Computed values

AuGaTe₂ in I-42d, No. 122 by r2SCAN+D3(BJ)-ATM -> theoretical energy gap between occupied and unoccupied states 0.016 eV
SrAgCrSe₃ in P2₁/m, No. 11, substitutional Br on the Se site (BrSe) (next to 3 Ag and 1 Cr), 8.33% Br by hybrid DFT (HSE06) -> theoretical energy gap between occupied and unoccupied states 0.925 eV, net μ_spin per cell 13 Bohr magnetons, largest local magnetic moment (spin contribution) 3.719 Bohr magnetons
LiHg₁₁Se₆Te₆ in P1, No. 1, middle pair by hybrid DFT (HSE06) -> theoretical energy gap between occupied and unoccupied states 0.000 eV
In₅GaAs₂Sb₄ in P1, No. 1, neutral Ga-on-Sb antisite defect (GaSb) (site 4 of 4), 36-atom cell by hybrid DFT (HSE06) -> theoretical energy gap between occupied and unoccupied states 0.000 eV
PbSnSeTe in Pmm2 by hybrid DFT (HSE06) -> theoretical energy gap between occupied and unoccupied states 0.118 eV
GaAl₆P₄As₃ in Imm2, No. 44, substitutional Si on the P site (SiP) (site 2 of 2), 1 in 8 by r2SCAN-L -> theoretical energy gap between occupied and unoccupied states 0.000 eV
Cd₃Zn₅S₅Se₃ in Pm, No. 6, substitutional Bi on the Zn site (BiZn) (site 3 of 5), 1 in 10 by PBE0-1/3 -> theoretical energy gap between occupied and unoccupied states 1.770 eV, net μ_spin per cell 1 Bohr magnetons, largest local magnetic moment (spin contribution) 0.323 Bohr magnetons
MgCd₃Hg₃Te₇ in Cm, No. 8 by DFT (PBEsol) -> theoretical energy gap between occupied and unoccupied states 0.027 eV
In4AsSb3 in I-42m, neutral In-on-Sb antisite (site 2 of 2), 32-atom cell by hybrid DFT (HSE06) -> theoretical energy gap between occupied and unoccupied states 0.000 eV
SbTe in P-3m1, No. 164 by hybrid DFT (HSE06) -> theoretical energy gap between occupied and unoccupied states 0.057 eV
LiH2AsOF6 in Imma, Mg substituting for Li, 1 in 4 by DD-RSH-CAM -> theoretical energy gap between occupied and unoccupied states 5.574 eV, net μ_spin per cell 1 Bohr magnetons, largest local magnetic moment (spin contribution) 0.271 Bohr magnetons
In3N2P in Cc, Se substituting for P, 1 in 6 by hybrid DFT (HSE06) -> theoretical energy gap between occupied and unoccupied states 0.000 eV
HfZr₂S₆ in P-3m1, No. 164 by TPSS -> theoretical energy gap between occupied and unoccupied states 0.000 eV
NaBiF6 in R-3, neutral F vacancy, 32-atom cell by DSH -> theoretical energy gap between occupied and unoccupied states 5.080 eV, net μ_spin per cell 1 Bohr magnetons, largest local magnetic moment (spin contribution) 0.171 Bohr magnetons
MgLa4Ru in F-43m, Fe substituting for Ru, 1 in 4 by DFT (PBEsol) -> theoretical energy gap between occupied and unoccupied states 0.000 eV
Ta2Nb2As5P3 in Cm, neutral As-on-Ta antisite (next to 4 As, 1 Nb, 4 P and 2 Ta), 36-atom cell by hybrid DFT (HSE06) -> theoretical energy gap between occupied and unoccupied states 0.000 eV
CdHgSSe in P3m1 by r2SCAN+D3(BJ)-ATM -> theoretical energy gap between occupied and unoccupied states 0.183 eV
Zr₂Sn₂S₇Se in Pm, No. 6 by TPSS -> theoretical energy gap between occupied and unoccupied states 0.090 eV
W₃MoS₄Se₂Te₂ in P3m1, No. 156, neutral S vacancy (VS) (site 4 of 4), 36-atom cell by hybrid DFT (HSE06) -> theoretical energy gap between occupied and unoccupied states 0.055 eV
Ba₄PbSn₃O₁₂ in Im-3m, No. 229, substitutional Ge on the Sn site (GeSn), 1 in 6 by r2SCANh -> theoretical energy gap between occupied and unoccupied states 1.171 eV
Ga₃PSb₂ in R3, No. 146, neutral Sb vacancy (VSb) (site 2 of 2), 24-atom cell by hybrid DFT (HSE06) -> theoretical energy gap between occupied and unoccupied states 0.000 eV
MgMn₂SnO₆ in R3, No. 146 by HISS -> theoretical energy gap between occupied and unoccupied states 1.784 eV, largest local magnetic moment (spin contribution) 4.291 Bohr magnetons
CuFeBr₃I in P1, No. 1, substitutional S on the Br site (SBr) (site 2 of 3), 1 in 12 by r2SCANh -> theoretical energy gap between occupied and unoccupied states 0.875 eV, net μ_spin per cell 1 Bohr magnetons, largest local magnetic moment (spin contribution) 3.888 Bohr magnetons
ScRhZn₄ in F-43m, No. 216, neutral Sc-on-Rh antisite defect (ScRh), 24-atom cell by DD-r2SCANH -> theoretical energy gap between occupied and unoccupied states 0.000 eV, largest local magnetic moment (spin contribution) 0.556 Bohr magnetons
FeGa₃ in P4₂/mnm, No. 136, substitutional N on the Ga site (NGa) (3-fold site), 1 in 24 by mBEEF -> theoretical energy gap between occupied and unoccupied states 0.198 eV
BeCu2GeTe4 in I-4, neutral F interstitial, 40-atom cell by AM05 -> theoretical energy gap between occupied and unoccupied states 0.000 eV
NaLa₂NbO₆ in R3, No. 146, substitutional Ce on the La site (CeLa) (site 2 of 2), 1 in 6 by hybrid DFT (HSE06) -> theoretical energy gap between occupied and unoccupied states 3.407 eV, net μ_spin per cell 1 Bohr magnetons, largest local magnetic moment (spin contribution) 0.942 Bohr magnetons
ordered WSe₁.₅Te₀.₅ in Pmm2, No. 25, substitutional Bi on the W site (BiW) (site 1 of 4), 1 in 8 by r2SCAN+rVV10 -> theoretical energy gap between occupied and unoccupied states 0.000 eV
Co₂S₂₅ in P1, No. 1, middle pair by DD-PBE0 -> theoretical energy gap between occupied and unoccupied states 0.965 eV
Si₂Te, neutral Si-on-Te antisite defect (SiTe) in a sheet, 24-atom cell by DFT (r2SCAN) -> theoretical energy gap between occupied and unoccupied states 0.028 eV
Sn₃S₅Se, substitutional Bi on the S site (BiS) (site 2 of 2) in a sheet, 1 in 20 by DFT (r2SCAN) (remark: doubtful: the run may have ended in a false, metastable or unconverged electronic or spin state) -> theoretical energy gap between occupied and unoccupied states 0.000 eV
pseudowollastonite-type SrSiO₃, substitutional In on the Si site (InSi) (site 1 of 2), 1 in 6 by hybrid DFT (HSE06) (remark: doubtful: the k-mesh, or the interpolation on it, may be too coarse) -> theoretical energy gap between occupied and unoccupied states 0.336 eV